Mg3Y3PtPd2(10-10) surface in No. 189, 19.0 Å thick film by hybrid DFT (HSE06) -> workfunction 3.1 eV
SrMgPd2Ga(100) surface in No. 119, 6.3 Å thick film by DFT (LDA) -> workfunction 3.9 eV
AuCu3-type YbSn3(111) surface, 10.7 Å thick film by BEEF-vdW -> workfunction 4.0 eV
CaZnAl, (100) film, approximately 9 Å thick, indexed in the ordered unit cell, with In on the outermost Al sites by hybrid DFT (HSE06) -> workfunction 3.8 eV
Zr5Ag(101) surface in No. 123, 6.1 Å thick film by hybrid DFT (HSE06) -> workfunction 3.4 eV
Ca2LaGa6(10-10) surface in No. 191, 6.4 Å thick film by HSEsol -> workfunction 4.0 eV
MgNi2In, (10-10) film, approximately 11 Å thick, indexed in the ordered unit cell, with Al on the outermost In sites by DFT (LDA) -> workfunction 4.5 eV
MnB in Cmcm, (001) surface, 17.6 Å film by DFT (PBEsol) -> workfunction 4.7 eV